Simulation summary

According to r²SCAN-D4/SMD//B3LYP-D4, the aqueous cleavage of the Ge-Ge bond of GeH-Ge at a corner of a ten-atom cage cut from germanium and capped with H, as on a (111) face (a cluster model of germanium) by OH⁻ (3 further explicit waters, etchant at 1 mol/L, direct path with no adduct) (remark: this method missed its lab check; no saddle was found, so a constrained structure stands in for it) has a free energy ΔG at 25 °C of the first activated complex, in which Ge-O forms as Ge-Ge breaks, taking the separated reactants as zero of 93.1 kJ/mol. At the DLPNO-CCSD(T)/CBS//B3LYP-D4 plus ωB97M-V/SMD solvation level, Si-Br bond cleavage in Si(SiH3)3-Br (cluster model of halogen-etched Si) by aqueous HF2⁻ (no further explicit waters, etchant at 1 mol/L, associative path) (remark: this method missed its lab check; no saddle was found, so a constrained structure stands in for it; with so few waters the separated reactants lie too high, so the etchant seems too reactive) shows a free energy of TS1 (Si–F formation with H transfer) relative to the isolated reactants at 25 °C of 27.2 kJ/mol and a relative free energy of TS2 at 25 °C (Si-Br cleavage, separated reactants taken as zero) of -28.5 kJ/mol. At the LC-ωPBE-D3(BJ)/SMD//B3LYP-D4 level, the aqueous cleavage of the Si-O bond of Si(C(CH3)3)(OH)2-OSiH3 (a cluster model of a low-k film or a silane's monolayer) by water (helped by H3PO4) (3 further explicit waters, etchant at 1 mol/L, associative path) (remark: this method missed its lab check; in ωB97M-V/SMD it lies below a neighboring minimum, so is no barrier from that side) shows a Gibbs free energy of the first transition state (Si-O bond formation and 2 H transfers) relative to the separated reactants at 25 °C of 108.0 kJ/mol. According to PBE0-D3(BJ)/SMD//B3LYP-D4, the oxidation of the Ge-Ge bond in the Ge(GeH3)2(OH)-GeH3 cluster (a model for germanium) by H2O2 in the presence of NH3 in aqueous medium (3 further explicit waters, etchant at 1 mol/L, its parts already together, multistep oxidation) (remark: this method missed its lab check; in ωB97M-V/SMD it lies below a neighboring minimum, so is no barrier from that side) has a free energy of TS1 (Ge–O formation with H transfer) relative to the isolated reactants at 25 °C of 36.3 kJ/mol.